Simulation summary

## m-HfO₂(001)/a-SiO₂ heterostructure, added F atom (bonded to 2 Hf at 2.06 to 2.08 Å with an angle of 149°; 0.8 Å into the monoclinic HfO2 from the interface) at an O vacancy with added 2 F (charge -2; 0.2 Å into the amorphous SiO2 from the interface) in a stack
r²SCAN ΔSCF on HSE06 geometries results
remark: atoms' shifts narrowly missed their lab check; one small model of the interface; atoms move off their sites
core-level F 1s binding energy (from the valence band maximum of monoclinic HfO2, calibrated to one measured line): 682.45 eV

## OH-covered β-Ga₂O₃(010) (terminal hydroxyl density 5.8 nm⁻², bridging hydroxyl density 5.8 nm⁻²), F atom (in C2F3O2; bonded to C; one of 3 alike) of the adsorbed product of the step OH* + CF3COOH → O2CCF3* + H2O, coverage 0.73 per nm²
r²SCAN ΔSCF on r²SCAN+rVV10 geometries results
remark: its lab check passed, but had no case like this; the product may have lower forms
BE(F 1s) relative to E_vac of the surface prior to adsorption (single-line experimental calibration): 693.35 eV

## clean β-Si₃N₄(0001) slab, F atom (bonded to Si of the surface) of reacted BF3 (split into BF2 (on N and Si) and F (on Si)), coverage 0.67 per nm²
r²SCAN ΔSCF on r²SCAN+rVV10 geometries results
remark: its lab check passed, but had no case like this; the surface is metastable, as it has a lower form; other products may be lower
BE(F 1s) relative to E_vac of the surface prior to adsorption (single-line experimental calibration): 691.93 eV

## clean m-HfO₂(001), F atom (bonded to C; F-C 1.36 Å; one of 3 alike) of intact adsorbed hexafluoroacetylacetone (enol), coverage 0.95 per nm²
PBEsol ΔSCF on r²SCAN+rVV10 geometries results
remark: its lab check passed, but had no case like this; the surface is metastable, as it has a lower form; at best metastable, as a reacted form is lower; a bond of the surface opens
BE(F 1s) relative to E_vac of the surface prior to adsorption (single-line experimental calibration): 693.29 eV

## Si(100)-(2×1):H,OH with one of each on every dimer and all OH along the same edge of the row, F atom (in F2Si; bonded to Si; one of 2 alike) of reacted SiF2 (turned into F2HOSi (with OH from the slab, on Si)), coverage 0.85 per nm²
r²SCAN ΔSCF on r²SCAN+rVV10 geometries results
remark: its lab check passed, but had no case like this; the surface is metastable, as it has a lower form; other products may be lower
BE(F 1s) relative to E_vac of the surface prior to adsorption (single-line experimental calibration): 690.75 eV

## pristine (10-10)-oriented slab of wurtzite-phase ZnO, F atom (in ClF2; bonded to Cl) of reacted ClF3 (split into ClF2 (on O and Zn) and F (on Zn)), coverage 0.75 per nm²
HSE06 ΔSCF on r²SCAN+rVV10 geometries results
remark: its lab check passed, but had no case like this; other products may be lower; less sure, as electrons probably drifted into a level that the hole pulls down
BE(F 1s) relative to E_vac of the surface prior to adsorption (single-line experimental calibration): 690.42 eV

## bare bixbyite In2O3(111), F atom (bonded to C; one of 6 alike) of intact adsorbed hexafluoroacetylacetone (enol), coverage 0.56 per nm²
PBEsol ΔSCF on r²SCAN+rVV10 geometries results
remark: its lab check passed, but had no case like this
BE(F 1s) relative to E_vac of the surface prior to adsorption (single-line experimental calibration): 692.82 eV

## AlN (0001) face with adsorbed fluorine (F/top-layer Al atomic ratio = 0.75), surface F atom (bonded to Al; 0.1 Å below the adsorbate-free surface's top heavy atom; F-Al 1.67 Å; one of 2 alike) beside intact adsorbed aniline, coverage 1.00 per nm²
HSE06 ΔSCF on r²SCAN+rVV10 geometries results
remark: its lab check passed, but had no case like this; the slab has an unscreened polarization field; the slab's own field lowers the top's lines by roughly 0.55 eV against the substrate's; a bond of the surface opens
BE(F 1s) relative to E_vac of the surface prior to adsorption (single-line experimental calibration): 690.65 eV

## bare Ge(100) in the p(2×2) buckled-dimer reconstruction, F atom (bonded to C; one of 6 alike) of intact adsorbed hexafluoroacetylacetone (enol), coverage 0.78 per nm²
HSE06 ΔSCF on r²SCAN+rVV10 geometries results
remark: its lab check passed, but had no case like this
BE(F 1s) relative to E_vac of the surface prior to adsorption (single-line experimental calibration): 692.24 eV

## bare Pd(111), F atom (bonded to 3 Pd of the surface) of the adsorbed product of the step WF6 → WF5* + F*, coverage 0.95 per nm²
PBEsol ΔSCF on r²SCAN+rVV10 geometries results
remark: its lab check passed, but had no case like this; the product may have lower forms
F 1s binding energy (referenced to the Fermi level, calibrated to one measured line): 682.11 eV

## bare rutile TiO2(110), F atom (in F4Mo; bonded to Mo; F-Mo 1.91 Å) of reacted MoF6 (split into F4MoO (with O from the slab, on O and Ti) and 2 × F (on Ti)), coverage 0.87 per nm²
PBEsol ΔSCF on r²SCAN+rVV10 geometries results
remark: its lab check passed, but had no case like this; other products may be lower
BE(F 1s) relative to E_vac of the surface prior to adsorption (single-line experimental calibration): 689.00 eV

## SiO₂/4H-SiC structure with polar interfaces, added F atom (bonded to 1 Si at 1.75 Å; 0.6 Å into the amorphous SiO2 from the interface at the Si face (0001) of 4H-SiC) at an O vacancy with added F (charge -1; 0.8 Å into the amorphous SiO2 from the interface at the Si face (0001) of 4H-SiC) in a stack
HSE06 ΔSCF results
remark: atoms' shifts narrowly missed their lab check; one small model of the interface; the passivant doesn't stay bonded at the defect
F 1s CEBE (zero at E_V of 4H-SiC, scale calibrated to one measured line): 682.23 eV

## clean (110) surface of tungsten, F atom (bonded to C; one of 3 alike) of intact adsorbed hexafluorobutadiene, coverage 0.88 per nm²
PBEsol ΔSCF on r²SCAN+rVV10 geometries results
remark: its lab check passed, but had no case like this; at best metastable, as a reacted form is lower
F 1s binding energy (referenced to the Fermi level, calibrated to one measured line): 685.93 eV

## clean Si₀.₅Ge₀.₅(100)-p(2×2) with buckled dimers, F atom (bonded to Si of the surface; one of 2 alike) of reacted SF6 (split into F3S (on Ge), F (on Ge) and 2 × F (on Si)), coverage 0.82 per nm²
HSE06 ΔSCF on r²SCAN+rVV10 geometries results
remark: its lab check passed, but had no case like this; one random arrangement of the alloy; other products may be lower
BE(F 1s) relative to E_vac of the surface prior to adsorption (single-line experimental calibration): 690.17 eV

## clean GaAs(110) surface, F atom (bonded to C; F-C 1.37 Å; one of 4 alike) of intact adsorbed hexafluorobutadiene, coverage 0.74 per nm²
r²SCAN ΔSCF on r²SCAN+rVV10 geometries results
remark: its lab check passed, but had no case like this
BE(F 1s) relative to E_vac of the surface prior to adsorption (single-line experimental calibration): 691.65 eV

## OH-terminated amorphous Al₂O₃ (7.2 OH nm⁻²), F atom (in F5W; bonded to W; accepting 2 H bonds from O; one of 4 alike) of the adsorbed product of the step O-H* + WF6 → O-WF5* + HF, coverage 0.90 per nm²
PBEsol ΔSCF on r²SCAN+rVV10 geometries results
remark: its lab check passed, but had no case like this; one small patch, and a learned potential made the glass; the surface is metastable, as it has a lower form; the product may have lower forms
BE(F 1s) relative to E_vac of the surface prior to adsorption (single-line experimental calibration): 690.92 eV

## a-Al₂O₃/a-InGaZnO₄ stack, added F atom (bonded to 1 Al at 1.81 Å and 1 Ga at 1.91 Å with an angle of 120°; 0.9 Å into the amorphous Al2O3 from the interface) at an O vacancy with added F (charge +1; 0.9 Å into the amorphous Al2O3 from the interface) in a stack
r²SCAN ΔSCF on HSE06 geometries results
remark: atoms' shifts narrowly missed their lab check; one small model of the interface; includes a wider rearrangement of the stack; atoms move off their sites
core-level F 1s binding energy (on a scale that puts the mean O 1s line of the amorphous Al2O3 at 531 eV, calibrated to one measured line of each element): 686.62 eV

## Ir(111) surface with a 1/4 ML (2×2) oxygen overlayer in fcc hollow sites, F atom (bonded to Si, and to Ir of the surface) of intact adsorbed SiMe3F, coverage 0.98 per nm²
PBEsol ΔSCF on r²SCAN+rVV10 geometries results
remark: its lab check passed, but had no case like this
F 1s binding energy (referenced to the Fermi level, calibrated to one measured line): 685.40 eV

## monoclinic ZrO₂(-111) hydroxylated to 4.5 bridged OH groups/nm², F atom (bonded to H, and to Zr of the surface; donating an H bond to O) of intact adsorbed HF, coverage 0.75 per nm²
PBEsol ΔSCF on r²SCAN+rVV10 geometries results
remark: its lab check passed, but had no case like this; at best metastable, as a reacted form is lower
BE(F 1s) relative to E_vac of the surface prior to adsorption (single-line experimental calibration): 690.21 eV

## bare Cu(100), F atom (in F3S, which has no bond to the surface; bonded to S; one of 3 alike) of reacted SF6 (split into F3S (with no bond to the surface) and 3 × F (on Cu)), coverage 0.99 per nm²
RPBE ΔSCF on r²SCAN+rVV10 geometries results
remark: its lab check passed, but had no case like this; other products may be lower; a charge-transfer final state, so the main line may lie higher
F 1s binding energy (referenced to the Fermi level, calibrated to one measured line): 687.28 eV

## Al₂O₃ on arsenic-terminated (001) In₀.₅Ga₀.₅As, added F atom (bonded to 1 Al at 1.74 Å; 0.1 Å into the amorphous Al2O3 from the interface) at an As dangling bond (backed by one Al, one Ga and one In) with added F (charge -1; spin moment 1 μB; 0.3 Å into the In0.5Ga0.5As from the interface) in a stack
HSE06 ΔSCF results
remark: atoms' shifts narrowly missed their lab check; one small model of the interface; the alloy is an ordered stand-in; the mean of any spin-split line; the passivant doesn't stay bonded at the defect; the defect has rebonded away from its first site
F 1s core-level energy below the In₀.₅Ga₀.₅As valence band maximum, with one-point calibration to experiment: 683.80 eV

## Si₄O₅N₂ on (001)-oriented Si, added F atom (bonded to 1 Si at 1.70 Å; 0.9 Å into the Si from the interface) at a regular Si-Si bond with added F (charge -1; 1.0 Å into the Si from the interface) in a stack
PBEsol ΔSCF on HSE06 geometries results
remark: atoms' shifts narrowly missed their lab check; one small model of the interface; atoms move off their sites; a bond of the stack has broken
F 1s BE (vs. Si VBM, calibrated to one measured peak): 683.49 eV

## bare TiN(100), F atom (bonded to Ti of the surface) of reacted CF (split into C (on N and Ti) and F (on Ti)), coverage 0.86 per nm²
RPBE ΔSCF on r²SCAN+rVV10 geometries results
remark: its lab check passed, but had no case like this; other products may be lower
F 1s binding energy (referenced to the Fermi level, calibrated to one measured line): 683.91 eV

## a-HfO₂/a-InGa₃Zn₂O₈ stack, added F atom (bonded to 1 Zn at 2.12 Å and 1 Hf at 2.12 Å with an angle of 124°; at the interface) at an O vacancy with added 2 F (charge 0; 0.3 Å into the amorphous HfO2 from the interface) in a stack
HSE06 ΔSCF results
remark: atoms' shifts narrowly missed their lab check; one small model of the interface
XPS binding energy of F 1s from the valence-band edge of amorphous InGa₃Zn₂O₈, with single-line calibration to experiment: 682.15 eV

## a-SiO₂/a-InGaZnO₄ stack, added F atom (bonded to 1 Si at 1.61 Å; 0.4 Å into the amorphous InGaZnO4 from the interface) at an O vacancy with added H and F (charge +2; 0.3 Å into the amorphous InGaZnO4 from the interface) in a stack
r²SCAN ΔSCF on HSE06 geometries results
remark: atoms' shifts narrowly missed their lab check; one small model of the interface; includes a wider rearrangement of the stack
XPS binding energy of F 1s from the valence-band edge of amorphous InGaZnO₄, with single-line calibration to experiment: 685.26 eV